MgCdZn2Si2O8 (Pm) by GGA-PBEsol → mean distance from Cd to its 7 nearest neighbours 2.363 Å, mean distance from Mg to its 7 nearest neighbours 2.169 Å